{"compound": "Au", "space_group": "Fm-3m", "system": "B_{i}, B2H6 and H2 partial pressures of 1 bar each, compound formation neglected", "method": "r2SCAN+rVV10 on rescaled r2SCAN geometries", "remark": "the same calculation in r2SCAN missed its lab check on heats of solution", "log₁₀ solubility of B (B/host atomic ratio) at 100 °C": -17.7, "log₁₀ solubility of B (B/host atomic ratio) at 400 °C": -7.4, "log₁₀ solubility of B (B/host atomic ratio) at 800 °C": -2.5}
{"compound": "Ni2Al3", "space_group": "P-3m1", "system": "B_{i}, kick-out configuration with B on the Ni site, in equilibrium with 1 bar B2H6 and 1 bar H2, provided no compound precipitates", "method": "r2SCAN+rVV10 on rescaled r2SCAN geometries", "remark": "not checked against measurements; the lowest interstitial has a host atom off its site, which may take a high barrier to reach; in the undisturbed crystal it would dissolve less, bind to vacancies more strongly and perhaps move faster", "log₁₀ solubility of B (B/host atomic ratio) at 100 °C": -13.7, "log₁₀ solubility of B (B/host atomic ratio) at 400 °C": -4.8}